| crystal | symmetry | case | method | remark | result |
|---|---|---|---|---|---|
| PtCoFe2(010) | Immm | 8.5 Å film | DFT (LDA) | doubtful: it includes the strain energy of another functional's geometry | surface energy 2.44 J/m² |
| Ni3TeO6 | R3 | neutral Ni vacancy (site 2 of 3), 40-atom cell, from the pure elements | DFT-PBEsol | - | defect formation energy 1.38 eV |
| Li2ClBr(110) | P4/mmm | 16.0 Å film | HSE06@PBE | - | ionization potential 7.76 eV |
| TiMoAl6 | C2/m | - | DFT-PBE | without LO-TO splitting | top optical phonon 361 cm⁻¹ |
| TiZrN2 | R-3m | - | DFT-PBEsol | - | density of states within about 0.2 eV of the Fermi level 0.397 states/eV per atom |
| Sc5AlN6 | P31m | - | DFT-PBE | doubtful | static permittivity 25.3 |
| HCdOCl(11-20) | P6_3mc | 9.1 Å film | DFT-PBEsol | - | theoretical band gap 2.92 eV |
| Ti2Ag2SiGe | Pmn2_1 | - | DFT (LDA) | doubtful: it includes the strain energy of another functional's geometry | energy of formation -0.31 eV per atom |